DFT results

- V15Pt (space group Pm-3m), neutral H interstitial, 32-atom cell, V-rich: DFT-r2SCAN defect formation enthalpy ΔHf -0.37 eV
- Mg₈In (space group I4/mmm, No. 139), V(Mg)⁰ defect (next to 2 In and 10 Mg), 27-atom cell, Mg-rich growth conditions: r2SCAN+D3(BJ) defect formation enthalpy ΔHf 0.93 eV
- TiMnFePt (space group F-43m), neutral Mn vacancy, 32-atom cell, from the pure elements: DFT-r2SCAN (remark: doubtful: it includes the strain energy of another functional's geometry) defect formation enthalpy ΔHf 2.36 eV
- ScIn₂AlN₄ (space group R-3m, No. 166), Oᵢ⁰ defect, 32 atoms per supercell, pure elements as reference: DFT-HSE06 (remark: doubtful: it includes the strain energy of another functional's geometry) defect formation enthalpy ΔHf 0.40 eV
- ZnAl₅S₈ (space group I-4m2, No. 119), V(S)⁰ defect (next to 3 Al and 1 Zn), 28 atoms per supercell, pure elements as reference: SevenNet-0 (machine-learned potential) defect formation enthalpy ΔHf 2.88 eV
- UBC (space group Cmcm), neutral B interstitial, 24-atom cell, from the pure elements: BEEF-vdW (remark: doubtful: it includes the strain energy of another functional's geometry) defect formation enthalpy ΔHf 1.49 eV
- TaNb₂WSe₈ (space group Pmm2, No. 25), V(Nb)⁰ defect (site 1 of 2), 48 atoms per supercell, pure elements as reference: r2SCAN+SOC (remark: doubtful: it includes the strain energy of another functional's geometry) defect formation enthalpy ΔHf 4.53 eV
- ZrIr₇ (space group Fm-3m, No. 225), V(Ir)⁰ defect (next to 10 Ir and 2 Zr), 32-atom cell, Ir-rich growth conditions: vdW-DF-cx (remark: doubtful: it includes the strain energy of another functional's geometry) defect formation enthalpy ΔHf 2.90 eV
- K₂ThSnSe₄ (space group P2/m, No. 10), V(Th)⁰ defect, 32 atoms per supercell, pure elements as reference: DFT-PBEsol defect formation enthalpy ΔHf 6.80 eV
- ScCu₉Al₂ (space group C2/m, No. 12), V(Al)⁰ defect, 36 atoms per supercell, pure elements as reference: mBEEF (remark: doubtful: it includes the strain energy of another functional's geometry) defect formation enthalpy ΔHf 2.00 eV
- MgYAu₄Al₂ (space group R-3m, No. 166), V(Al)⁰ defect, 32 atoms per supercell, pure elements as reference: DFT-r2SCAN defect formation enthalpy ΔHf 1.19 eV
- Ba₄CaSn₃O₁₂ (space group Im-3m, No. 229), V(O)⁰ defect (next to 2 Sn), 40 atoms per supercell, pure elements as reference: DFT-HSE06 (remark: doubtful: it includes the strain energy of another functional's geometry) defect formation enthalpy ΔHf -2.17 eV